monoclinic C₄H₆ClCuN₁₀ (P2/c) / r²SCAN+rVV10 / density ρ 1.98 g/cm³
trigonal ZnAg₆Sr₂ (P3̄m1) / r²SCAN / V_zz at the Zn nucleus -0.75 ×10²¹ V/m² / electric field gradient asymmetry η at the zinc nucleus 0.00 / Zn quadrupolar coupling constant C_Q (absolute value) 2.21 MHz / highest Zn NQR frequency 0.664 MHz
Rb2NaSc3F12 (R-3m) / r²SCAN / electron effective mass in the ab plane 3.7 m_e
Tl2UTe3O12 (R-3m) / r²SCAN / cell volume per atom 16.3 Å^3/atom
C19H13N3 (P-1) / r²SCAN + SOC / spin splitting ΔE_VB 0.00 meV / linear spin-splitting coefficient for holes 0.00 eV Å / conduction-band spin splitting 0.00 meV / coefficient α of the linear-in-k spin splitting in the conduction band 0.00 eV Å
CaYIrPd (F-43m) / r²SCAN / Ca 3d PDOS at E_F (states/eV/Ca atom) 0.12 / Y 4d PDOS at E_F (states/eV/Y atom) 0.21 / Ir 5d PDOS at E_F (states/eV/Ir atom) 0.096 / Pd 4d PDOS at E_F (states/eV/Pd atom) 0.079
orthorhombic GaV₈ (Fmmm) / r²SCAN / CIE 1976 lightness 79 / a* value 2 / colour coordinate b* 1 / CIELAB chroma C* 3
tetragonal Pt₄ScLa₂Si₃ (P4̄m2) / r²SCAN / average interband dielectric loss factor ε″ over the 800–2500 nm band 32
K3AuSn4 (Pmmn) / r²SCAN / hole effective mass along the c axis 0.28 m_e / effective mass of holes in the a direction 0.45 m_e
K3WBr2Cl6 (C2/m) / r²SCAN+U+rVV10 / n-type DOS effective mass 9.7 m_e / conduction band effective density of states N_c at 300 K 7.6e+20 cm⁻³ / energy offset of the next same-spin conduction band 0.00 eV / energy separation to the opposite-spin conduction band minimum 0.56 eV / effective mass (holes) 5.0 m_e / valence-band density-of-states effective mass 4.2 m_e
orthorhombic Pd₃CoFe₂ (Cmmm) / r²SCAN / small-sphere absorption in water over the 400–700 nm range 14 μm²/μm³ / small-sphere absorption in water over the 700–1350 nm range 4.5 μm²/μm³
MoMnAs2 (Pmn21) / r²SCAN / maximum ρλ over the transport axes 59.6 ×10⁻¹⁶ Ω m² / degree of spin polarization of the current -20 %